DFT results

| crystal | space group | case | method | result |
|---|---|---|---|---|
| PdYLiSi | F-43m, no. 216 | - | r2SCAN50 | calculated lowest direct band-gap energy E$_{dir}$ 3.103 eV |
| Al$_{2}$GaN$_{2}$P | Cm, no. 8 | -1.2% biaxial strain in the (100) plane | hybrid DFT (HSE06) | calculated band gap 0.74 eV |